First-principles data

Calculations on ordered Cd0.5Hg0.5Te (R3m) ([0001] axis strained by +4.5%, remaining dimensions unchanged) with GGA-PBE yield an energy relative to the unstrained cell of 12.95 meV/atom and a uniaxial stress, positive in tension of 2.414 GPa.

With GGA-PBE, we obtain for a nanosheet of molybdenum trioxide (MoO3) (biaxial in-plane strain ε = +2%) an energy relative to the unstrained cell of 4.625 meV/atom and a mean in-plane stress, positive in tension of 2.264 N/m.

With PET-MAD-S 1.6 (machine-learned potential), we obtain for ordered Hf0.25Zr0.75O2 (I-42m) (biaxially strained by +0.75% in the (001) plane) an energy relative to the unstrained cell of 2.237 meV/atom and a mean in-plane stress, positive in tension of 4.199 GPa.

Calculations on NiCuIn3 (P3m1) (-1.5% uniaxial strain along [1-100], other dimensions held) with PET-OMat-S (machine-learned potential) yield an energy relative to the unstrained cell of 1.517 meV/atom and a uniaxial stress, positive in tension of -1.754 GPa.

Calculations on ordered W0.5Mo0.5 (Pmmm) (biaxially strained by -4.5% in the (100) plane) with EAM (force field) yield an energy relative to the unstrained cell of 105.4 meV/atom and a mean in-plane stress, positive in tension of -22.83 GPa.

With r²SCAN, we obtain for Ba2AgSb (Fm-3m) (+1% biaxial strain in the (110) plane) an energy relative to the unstrained cell of 1.218 meV/atom and a mean in-plane stress, positive in tension of 0.583 GPa.

Calculations on K2O6SbTa (P4/mmm) ([110] axis strained by +3%, remaining dimensions unchanged) with GGA-PBEsol yield an energy relative to the unstrained cell of 10.98 meV/atom and a uniaxial stress, positive in tension of 9.399 GPa.

Calculations on ordered MoSe1.25Te0.75 (P3m1) (biaxially strained by +2.4% in the (0001) plane) with PBE+D3(BJ) yield an energy relative to the unstrained cell of 13.65 meV/atom and a mean in-plane stress, positive in tension of 4.305 GPa.